Simulation summary

## MoO2Cl2 adsorbed on fluorinated monoclinic HfO2(001) with 7.6 bridging F per nm², coverage 0.95 per nm², intact
RPBE-D3//r²SCAN+rVV10 results
remark: not checked against measurements; partly dissociated, with a bond stretched by over 18%; one of several forms of this termination; the surface is metastable, as it has a lower form
adsorption energy, defined as E(adsorbate/surface) − E(surface) − E(free adsorbate): -1.51 eV

## Se(SiMe3)2 adsorbed on hydroxylated α-Al2O3(0001), with 15.3 bridging OH per nm², coverage 0.73 per nm², intact
ωB97M-V//r²SCAN+rVV10 results
remark: not checked against measurements
adsorption energy, defined as E(adsorbate/surface) − E(surface) − E(free adsorbate): -0.96 eV

## N(CH3)3 on Al-terminated γ-TiAl(110)
RPBE//rev-vdW-DF2 results
remark: the same calculation in rev-vdW-DF2 missed its lab check
energy of adsorption (negative = exothermic): -0.32 eV
formation energy E_f with respect to gaseous CH4, NH3 and H2: 2.85 eV

## TaF5 on β-Si3N4(0001) with surface coverages of 6.0 NH2/nm² and 6.0 NH/nm², coverage 0.67 per nm², intact
rev-vdW-DF2//r²SCAN+rVV10 results
remark: not checked against measurements; counts from the monomer, though the vapour can be largely dimers
adsorption energy, defined as E(adsorbate/surface) − E(surface) − E(free adsorbate): -1.66 eV

## SiHMe3 adsorbed on Ru(0001), with a quarter layer of O in hcp hollows (2×2), coverage 0.99 per nm², intact
rev-vdW-DF2 results
remark: not checked against measurements; at best metastable, as a reacted form is lower in r2SCAN+rVV10
adsorption energy, defined as E(adsorbate/surface) − E(surface) − E(free adsorbate): -1.20 eV

## CH2 adsorbate on the (101) surface of α-cristobalite SiO2 with a single silanol coverage of 4.9 per nm², coverage 0.61 per nm², intact
r²SCAN+rVV10 results
remark: this method missed its lab check; at best metastable, as a reacted form is lower in r2SCAN+rVV10
adsorption energy, defined as E(adsorbate/surface) − E(surface) − E(free adsorbate): -0.53 eV

## N adatom on F-terminated Si(100)(2×1), both atoms of each dimer bearing one F, coverage 0.85 per nm²
RPBE-D3//r²SCAN+rVV10 results
remark: not checked against measurements; the gap nearly closes, so it's sensitive to the cell and method; a bond of the surface opens
adsorption energy, defined as E(adsorbate/surface) − E(surface) − E(free adsorbate): -5.26 eV
adsorption energy relative to ½ N2: -0.21 eV

## MoOBr2/Mo(111) adsorption system
rev-vdW-DF2 results
remark: this method missed its lab check
energy of adsorption (negative = exothermic): -6.67 eV
ΔE_form (ref. Mo(s), HBr(g), H2O(g), H2(g)): -5.74 eV

## PH3 adsorbate on (2×1)-reconstructed diamond(100) terminated by one H per surface dimer atom, coverage 0.99 per nm², intact
HSE06-D3//r²SCAN+rVV10 results
remark: not checked against measurements
adsorption energy, defined as E(adsorbate/surface) − E(surface) − E(free adsorbate): -0.19 eV

## adsorbed NH3 on Rh(111) with preadsorbed NH at 6.0 per nm², 1.01 nm² cell
rev-vdW-DF2 results
remark: this method missed its lab check on clean surfaces
energy of adsorption (negative = exothermic): -0.69 eV
E_ads − E_ads(clean surface), positive if weaker: 0.45 eV

## MoCl5 adsorption complex on an isolated two-dimensional MoS2 single layer, coverage 0.72 per nm², intact
ωB97M-V//r²SCAN+rVV10 results
remark: not checked against measurements
adsorption energy, defined as E(adsorbate/surface) − E(surface) − E(free adsorbate): -0.56 eV

## SiH3(NMe2) adsorbed on fluorinated β-Ga2O3(010), with 2.9 terminal F and 8.7 bridging F per nm², coverage 0.73 per nm², intact
ωB97M-V//r²SCAN+rVV10 results
remark: not checked against measurements; the surface is metastable, as it has a lower form
adsorption energy, defined as E(adsorbate/surface) − E(surface) − E(free adsorbate): -1.71 eV